DFT results

According to r2SCAN+rVV10, H₂Se adsorbed on α-cristobalite SiO₂(101) with a mixed termination of 2.4 trimethylsiloxy and 2.4 OH nm⁻² (coverage 0.61 per nm², intact) (remark: one of several forms of this termination) has a surface distortion energy of 0.11 eV, an adsorbate distortion energy of 0.00 eV, a ΔE_int of the deformed adsorbate and slab of -0.55 eV, an adsorption energy contribution from nonlocal vdW correlation of -0.22 eV, a zero-point vibrational energy difference upon adsorption of 0.06 eV and a maximum adsorbate vibrational wavenumber (harmonic approximation) of 2412 cm⁻¹.